DFT results

With TM, we obtain for a (001) slab of Pd$_3$Ta (P2$_1$/m) (9.0 Å film) a work function Φ of 4.86 eV. With PBEsol, we obtain for a (10-10) film of TiCu2 (about 7 Å thick) a work function Φ of 4.87 eV. With PBEsol, we obtain for a (110) slab of Hf$_3$Se (Cmcm) (10.1 Å film) a work function Φ of 3.62 eV. With PBEsol, we obtain for a (001) film of Ti2Nb (about 13 Å thick, with Hf for the outermost Ti) a work function Φ of 3.43 eV. With MS-PBEl, we obtain for the (10-11) surface of CaMg3 (P63/mmc) (15.7 Å film) a work function Φ of 3.38 eV. Calculations on a (10-11) slab of Ge$_2$Mg$_2$Rh$_3$ (R-3m) (7.2 Å film) with r2SCAN+SOC yield a work function Φ of 4.32 eV. Calculations on a (110) slab of TeY$_5$ (P4/mmm) (5.4 Å film) with N12 yield a work function Φ of 2.85 eV. With r²SCAN, we obtain for a (311) slab of CaF2-type platinum dialuminide (10.7 Å film) a work function Φ of 4.38 eV. Calculations on the (110) surface of LiNbOsSn (F-43m) (11.1 Å film) with r²SCAN yield a work function Φ of 3.91 eV. With HSE06, we obtain for a (010) slab of Mo$_4$NbW (Cmm2) (6.7 Å film) a work function Φ of 4.82 eV. With HSE06, we obtain for the (100) surface of CuSn4 (P4/nbm) (9.4 Å film) a work function Φ of 4.35 eV. With PBEsol, we obtain for a (10-10) slab of ordered Ba$_{0.5}$Ca$_{0.5}$F (R-3m) (7.5 Å film) a work function Φ of 2.48 eV.